First-principles data

r²SCAN run on U2O2Te (I4/mmm), (101) surface, ending in U over O finished: magnetic moment within the atomic spheres of the uppermost U atoms = 2.14 μ_B
r2SCAN+U run on cobalt tin oxide CoSnO3 (R3c, rhombohedral), (11-20) slab, outermost layer O, subsurface O and O, from the bulk band edges finished: electron affinity (EA) = 5.50 eV
r²SCAN run on Ca0.631Ba0.369O (Fm-3m, cubic), randomly mixed alloy finished: ΔE_mix = 104.1 meV atom⁻¹, regular-solution interaction parameter = 0.894 eV per shared site, D_calc = 4.60 g/cm^3, volume in excess of the Vegard's law prediction = 1.8 %
HSE06 run on Zr0.75Hf0.25Se3 (P21/m, monoclinic), randomly mixed alloy finished: calculated bandgap = 1.03 eV
RPA+ on r2SCAN's orbitals run on InGaAs2, Si migration by the interstitial mechanism, ordered zinc-blende, charge +2 finished: energy barrier for diffusion within the (0 0 1) plane = 0.71 eV
r²SCAN run on scandium niobium boride ScNbB4 (Immm, orthorhombic), dilute Cu impurity (remark: it replaces Sc; with a chemical potential of -3.29 eV for the replaced atom) finished: solution energy relative to the elemental solute = 1.49 eV
r2SCAN with HSE06 band edges run on aluminum tin oxide Al4SnO7 (Pmn21, orthorhombic), native Al interstitial (Al(i)), in the growth that favours it most (remark: further charges may be stable) finished: formation energy (EF = Eg/2) = 3.53 eV
HSE06 run on α-GaGeTe, Sb replacing Te (Sb(Te)) finished: (0/1−) charge transition level above the VBM = 0.03 eV, (0/1−) charge transition level below the CBM = 0.87 eV